aqueous InF2(H2O)-OIn(OH)2(H2O) + HCl reaction (In–O cleavage, In2O3 cluster model), 3 further explicit waters, etchant at 1 mol/L, its parts already together, an alternative to the lowest path found, a path on which the metal first binds the new group
functional: LC-ωPBE-D3(BJ)/SMD//B3LYP-D4
remark: this method missed its lab check; the metal has fewer neighbors than in many solids, so may react far more easily than its film; the metal may hold too few waters; ωB97M-V's barriers on metals are below measured ones; forms with a further bridge, which can be much lower, were left out
largest free energy barrier at 25 °C measured from the reactants or any preceding minimum: 57.9 kJ/mol

amorphous SiO2 with 2.1 OSiMe3 and 2.1 OH per nm², surface Si atom (bonded to O and 2 C, and to O of the adsorbate; 1.2 Å below the adsorbate-free surface's top heavy atom) beside reacted HCOOH (turned into C2H5O2 (with CH3 from the slab, on Si)), coverage 0.69 per nm²
functional: HSE06 ΔSCF on r²SCAN+rVV10 geometries
remark: its lab check passed, but had no case like this; one small patch, and a learned potential made the glass; the surface is metastable, as it has a lower form; other products may be lower
Si 2p3/2 XPS binding energy referred to the vacuum level of the surface before adsorption and calibrated to a single measured peak: 106.29 eV
E_B(Si 2p3/2) − E_B(substrate Si 2p3/2): -2.13 eV

lattice diffusion of N in fcc Rh
functional: r²SCAN
remark: this method missed its lab check
diffusion activation energy Q, including any defect formation: 1.24 eV

reaction Ru(EtCp)(dmpd)* → Ru(EtCp)* + dmpd* on Ru(10-15) precovered with 11.8 H per nm², 1.69 nm² cell, dmpd: 2,4-dimethylpentadienyl
functional: rev-vdW-DF2
remark: this method missed its lab check on clean surfaces' barriers
energy barrier for the surface reaction from the adsorbed initial state: 0.43 eV
transition-state energy referenced to the vapour-phase reactant: -2.37 eV
change in apparent activation energy relative to the clean surface, both measured from the gas phase: 1.18 eV